First-principles data

TiWNb₂O₈ in Cmmm, no. 65, (010) facet, film thickness 10.3 Å by r²SCAN => calculated energy band gap 0.00 eV